formula & space group & functional & result \\
\hline
W3Al4Ge2 & C2, #5 & r2SCAN & unscreened plasma energy of free electrons 2.88 eV; least unscreened plasma energy over polarisations 2.26 eV; lowest plasmon 20.29 eV; sunlight absorbed by an opaque piece 54 %; daylight through a 10 nm film 27 %; width of hyperbolic range 0.00 eV \\
Sc5ZrN6 & C2/m, #12 & r2SCAN & unscreened plasma energy of free electrons 4.31 eV; least unscreened plasma energy over polarisations 4.25 eV; lowest plasmon 1.53 eV; width of clear window above plasmon 0.94 eV; sunlight absorbed by an opaque piece 57 %; daylight through a 10 nm film 88 % \\
RbRhAs & P4/nmm, #129 & r2SCAN+rVV10 & unscreened plasma energy of free electrons 2.89 eV; least unscreened plasma energy over polarisations 1.16 eV; lowest plasmon 5.30 eV; sunlight absorbed by an opaque piece 63 %; daylight through a 10 nm film 48 %; width of hyperbolic range 0.25 eV \\
YNi6Si4 & P-6m2 & r2SCAN & unscreened plasma energy of free electrons 3.49 eV; least unscreened plasma energy over polarisations 3.10 eV; sunlight absorbed by an opaque piece 46 %; daylight through a 10 nm film 28 %; mean interband ε2 from 800 to 2500 nm 33 \\
NiIn3 & Pnma, #62 & r2SCAN & unscreened plasma energy of free electrons 5.19 eV; least unscreened plasma energy over polarisations 4.77 eV; lowest plasmon 11.88 eV; plasmonic quality −ε1/ε2 at 633 nm 0.49; sunlight absorbed by an opaque piece 29 %; daylight through a 10 nm film 16 % \\
Ag2PtBr5 & Cmcm, #63 & r2SCAN+rVV10 & unscreened plasma energy of free electrons 2.69 eV; least unscreened plasma energy over polarisations 0.18 eV; lowest plasmon 2.33 eV; interband onset 1.32 eV; width of clear window above plasmon 1.24 eV; sunlight absorbed by an opaque piece 67 % \\
La2RuIn3 & P63/mmc & r2SCAN & unscreened plasma energy of free electrons 2.47 eV; least unscreened plasma energy over polarisations 1.94 eV; lowest plasmon 12.21 eV; sunlight absorbed by an opaque piece 44 %; daylight through a 10 nm film 17 %; width of hyperbolic range 0.00 eV \\
Ni3Ga7 & Im-3m, #229 & r2SCAN & unscreened plasma energy of free electrons 4.93 eV; lowest plasmon 15.13 eV; sunlight absorbed by an opaque piece 38 %; daylight through a 10 nm film 13 %; mean interband ε2 from 800 to 2500 nm 33 \\
La3Ni2Zn2Si4 & Immm & r2SCAN & unscreened plasma energy of free electrons 3.20 eV; least unscreened plasma energy over polarisations 2.59 eV; lowest plasmon 14.21 eV; sunlight absorbed by an opaque piece 49 %; daylight through a 10 nm film 30 %; width of hyperbolic range 0.00 eV \\
Pd3Cu3Ag & P63/m & r2SCAN & unscreened plasma energy of free electrons 4.76 eV; plasmonic quality −ε1/ε2 at 633 nm 0.42; sunlight absorbed by an opaque piece 34 %; daylight through a 10 nm film 26 %; width of hyperbolic range 0.00 eV; mean interband ε2 from 800 to 2500 nm 37 \\
Ba2AgTl3 & Cm, #8 & r2SCAN & unscreened plasma energy of free electrons 2.43 eV; least unscreened plasma energy over polarisations 1.99 eV; lowest plasmon 9.14 eV; plasmonic quality −ε1/ε2 at 633 nm 0.14; sunlight absorbed by an opaque piece 43 %; daylight through a 10 nm film 25 % \\
PdPt3Ag2 & P-3m1, #164 & r2SCAN & unscreened plasma energy of free electrons 6.45 eV; least unscreened plasma energy over polarisations 3.86 eV; plasmonic quality −ε1/ε2 at 633 nm 0.77; sunlight absorbed by an opaque piece 28 %; daylight through a 10 nm film 26 %; width of hyperbolic range 0.00 eV \\